r²SCAN+rVV10 gives YNiP$_{2}$ (I-4m2, No. 119) a formation energy per atom of -1.2 eV per atom.
PET-MAD-S 1.6 (machine-learned potential) gives BaAuGa$_{3}$ (I4mm, No. 107) a formation energy per atom of -0.6 eV per atom.
PET-OMAD-S (machine-learned potential) gives Cu$_{2}$Ga (P-3m1, No. 164) a formation energy per atom of -0.1 eV per atom.
DFT-r2SCAN gives CdGaAsS (R3m, No. 160) a formation energy per atom of -0.6 eV per atom.